Computed values

| Crystal | Case | Theory | Remark | Result |
|---|---|---|---|---|
| polar o-phase (Pca21) ZrO2 containing uncompensated O vacancies at a site concentration of 3.12% | (111) film, biaxial strain of -2%, Zr32O62 cell, uniform switching in which the structure passes through the tetragonal phase | HSE06 on r2SCAN+rVV10 geometries | not checked against measurements | barrier height for polarization switching 30.8 meV per formula unit |
| wurtzite-structure Al0.67Sc0.33N containing 2.08 at.% zinc and 2.08 at.% hafnium relative to total cations | stress-free, one Al30Sc16HfZnN48 SQS, most favourable unconstrained ferroelectric reversal path identified in a cell of 48 f.u. | HSE06 on r2SCAN+rVV10 geometries | not checked against measurements; its saddle is one of uniform reversal | barrier height for polarization switching 65.7 meV per formula unit |
| HfO2 (polar orthorhombic Pca2₁) doped with Tm on 12.5% of the cation sublattice and charge-balanced by vacancies on 3.12% of O sites | zero external stress, single Hf28Tm4O62 SQS cell, concerted ferroelectric switching via tetragonal geometry | DFT-LDA | not checked against measurements | barrier height for polarization switching 31.7 meV per formula unit; energy difference between the reversed and initial states at fixed dopant positions 29.6 meV per formula unit; P_s along c (ΔP/2) 39.6 μC/cm2 |
| HfO2 (polar orthorhombic Pca2₁) doped with Ca on 6.25% of the cation sublattice and charge-balanced by vacancies on 3.12% of O sites | (111) epitaxial film, biaxial strain of -2%, alloy modelled by one Hf30Ca2O62 SQS, spatially uniform switching via a tetragonal structure | DFT (PBEsol) | not checked against measurements; the tetragonal structure is distorted | barrier height for polarization switching 51.4 meV per formula unit; energy difference between the reversed and initial states at fixed dopant positions 44.9 meV per formula unit; P_s along c (ΔP/2) 47.6 μC/cm2 |